Computed values

formula & symmetry & case & method & remark & γ$_{surf}$ [J/m²] \\
\hline
calcium metavanadate(110) & No. 15 & 14.0 Å thin film & DFT-HSE06 & - & 0.38 \\
GdCoSi$_{3}$(100) & No. 107 & 8.1 Å thin film & CHGNet 0.3.0 (machine-learned potential) & - & 0.86 \\
Ti2TaGe6 & C222 & (001) surface, 20.2 Å film & DFT-r2SCAN & - & 1.65 \\
barium pyrovanadate(110) & No. 12 & 6.2 Å thin film & DFT-PBEsol & doubtful: the cells may differ in a second way, such as a distortion that only some of them made, so their differences needn't come from the stated change & 0.48 \\
TiNb2Ga2 & P4/mbm & (101) surface, 12.4 Å film & DFT-r2SCAN & - & 2.36 \\
Sn$_{4}$SbAs$_{2}$(101) & No. 121 & 5.2 Å thin film & DFT-r2SCAN & - & 0.49 \\
Mg2Ga & P63/mmc & (0001) surface, 21.6 Å film & vdW-DF2 & - & 0.43 \\
La$_{2}$Sc$_{2}$Bi$_{2}$P(100) & No. 139 & 12.1 Å thin film & PET-MAD-S 1.6 (machine-learned potential) & - & 0.85 \\
MgBeSe2 & I-42d & (110) surface, 10.0 Å film & DFT (LDA) & doubtful: it includes the strain energy of another functional's geometry & 0.61 \\
Mg$_{2}$SSe(110) & No. 122 & 6.1 Å thin film & rSCAN & doubtful: it includes the strain energy of another functional's geometry & 0.61 \\
Ru$_{2}$PtCuAl$_{2}$(100) & No. 65 & 8.3 Å thin film & MACE-MPA-0 (machine-learned potential) & - & 2.15 \\
Cd$_{2}$HgTe$_{3}$(010) & No. 9 & 6.9 Å thin film & DFT-r2SCAN & - & 0.23 \\
TlCoBiCl$_{6}$(11$\bar{2}$0) & No. 149 & 6.7 Å thin film & DFT-HSE06 & - & 0.04 \\
Mg$_{4}$IrRhGe$_{2}$(11$\bar{2}$0) & No. 187 & 8.5 Å thin film & PET-OMat-S (machine-learned potential) & - & 1.07 \\
VPd$_{2}$NiGe$_{2}$(100) & No. 11 & 12.4 Å thin film & r²SCAN+rVV10 & doubtful: it includes the strain energy of another functional's geometry & 1.27 \\
CaIrGaSn & Cmc21 & (110) surface, 11.8 Å film & DFT-r2SCAN & - & 1.19 \\